formula	symmetry	method	computed band gap [eV]
Ga2CuAsS2	I-4m2	TASK	0.84